{"compound": "YMn₃AlGa₃O₁₂", "space_group": "R3̄, no. 148", "method": "r2SCAN", "remark": "not the ground state", "E_f [eV atom⁻¹]": -2.45}
{"compound": "HfZr3Ta2N6", "space_group": "Cm", "system": "O substituting for N (next to 2 Hf, 2 Ta and 2 Zr), 1 in 18", "method": "r2SCAN+rVV10", "density of electronic states g(E) within roughly 0.4 eV on either side of the Fermi level [states/eV per atom]": 0.338}
{"compound": "MgCdZn₃Te₅", "system": "(010)-oriented slab, about 9 Å thick (on the ordered crystal's own axes), with S for the outermost Te", "method": "PBEsol", "avg. NN distance r_NN [angstrom]": 2.447, "thickness d from the bottommost to the topmost atom [angstrom]": 6.680, "minimum distance d_min from a substitution site to any atom in the rest of the slab [angstrom]": 2.285}
{"compound": "WCo₈", "space_group": "I4/mmm, no. 139", "method": "PBEsol", "C13 [GPa]": 210.4, "C33 [GPa]": 359.7, "C44 [GPa]": 180.8, "largest local magnetic moment (spin contribution) [μ_B]": 1.287, "Poisson's ratio (Hill)": 0.290, "longitudinal wave velocity of the polycrystalline aggregate [km/s]": 6.154}
{"compound": "Mg₅Pt₃", "space_group": "I4/mcm, no. 140", "system": "(101)-oriented surface, 9.4 Å film", "method": "LDA", "work function φ [eV]": 3.43}
{"compound": "CaIrGa4", "space_group": "Pmma", "system": "(001) surface, 13.8 Å film", "method": "HSE06", "density of electronic states g(E) within roughly 0.2 eV on either side of the Fermi level [states/eV per atom]": 0.356}
{"compound": "CaIrP", "space_group": "P213", "method": "HSE12s", "density of electronic states g(E) within roughly 0.4 eV on either side of the Fermi level [states/eV per atom]": 0.183}
{"compound": "Sr₅CaO₆", "space_group": "C2/m, no. 12", "method": "PBEsol", "lowest ω_opt(Γ) (< 0 if imaginary) [cm^-1]": 110.5}
{"compound": "B₃N₂As", "space_group": "I4̄m2, no. 119", "method": "HLE16", "calculated E_g [eV]": 1.41}
{"compound": "HfPdSi", "space_group": "Pnma, no. 62", "system": "(001)-oriented surface, 15.1 Å film", "method": "PET-OMAD-S (machine-learned potential)", "surface energy γ [J/m2]": 2.36}
{"compound": "Ti₄NbN₄", "space_group": "I4/m, no. 87", "system": "(100)-oriented surface, 6.7 Å film", "method": "PET-OMat-S (machine-learned potential)", "surface energy γ [J/m2]": 2.20}
{"compound": "Mg10LaPd2", "space_group": "Fmmm", "system": "Ca substituting for La, 1 in 4", "method": "BEEF-vdW", "density of electronic states g(E) within roughly 0.4 eV on either side of the Fermi level [states/eV per atom]": 0.528}
{"compound": "AuAg₄Zn₄", "space_group": "I4/mmm, no. 139", "system": "(110)-oriented surface, 18.6 Å film", "method": "PBEsol", "avg. NN distance r_NN [angstrom]": 2.709, "separation of the film's two opposite outermost atomic planes [angstrom]": 16.30, "shortest interatomic distance [angstrom]": 2.688}
{"compound": "YSc₄AlN₆", "space_group": "Cm, no. 8", "system": "V_{N}⁰ (next to 2 Al and 4 Sc), 24-atom cell", "method": "HSE06", "calculated largest gap near E_F [eV]": 0.394, "calculated HOMO-LUMO gap [eV]": 0.000}
{"compound": "BaCaF₂", "space_group": "R3̄m, no. 166", "system": "(112̄0)-oriented surface, 10.9 Å film", "method": "HSEsol", "remark": "doubtful: it includes the strain energy of another functional's geometry", "surface energy γ [J/m2]": 0.44}
{"compound": "Mg₃ZnAl", "space_group": "C2/m, no. 12", "system": "(110)-oriented surface, 16.7 Å film", "method": "PBEsol", "surface energy γ [J/m2]": 0.76}
{"compound": "AlVO₄", "space_group": "Fd3̄m, no. 227", "method": "PBEsol", "hole effective mass m_h* harmonically averaged over directions [mₑ]": 1.398}
{"compound": "Mg₂Pb₃S₄Se", "space_group": "R3̄m, no. 166", "system": "(112̄0)-oriented surface, 6.0 Å film", "method": "LAK", "ionisation energy [eV]": 4.81}
{"compound": "Ga₂AlP₃", "space_group": "Cm, no. 8", "system": "V_{Ga}⁰ (site 4 of 4), 36-atom cell, from the pure elements", "method": "LDA", "remark": "doubtful: it includes the strain energy of another functional's geometry", "defect formation energy [eV]": 4.69}
{"compound": "CsSbF₄", "space_group": "C2, no. 5", "method": "HSE06", "calculated lowest direct bandgap [eV]": 5.709}
{"compound": "SrNi₂Si₂N", "space_group": "I4/mmm, no. 139", "system": "(100)-oriented surface, 7.6 Å film", "method": "vdW-DF2", "remark": "doubtful: it includes the strain energy of another functional's geometry", "surface energy γ [J/m2]": 1.13}
{"compound": "Cu₂SiSe₃", "space_group": "Cmc2₁, no. 36", "system": "Bi_{Si}, 1 in 6", "method": "PBEsol", "calculated largest gap near E_F [eV]": 0.493, "calculated HOMO-LUMO gap [eV]": 0.000}
{"compound": "SrSO3", "space_group": "P21/m", "system": "(010) surface, 5.3 Å film", "method": "r2SCAN", "ionisation energy [eV]": 6.06}
{"compound": "W₂S₃Te", "space_group": "Cm, no. 8", "system": "isolated sheet, 3 layers", "method": "r2SCAN+D3(BJ)", "avg. NN distance r_NN [angstrom]": 2.453, "thickness d from the bottommost to the topmost atom [angstrom]": 16.72, "average interlayer spacing [angstrom]": 6.613}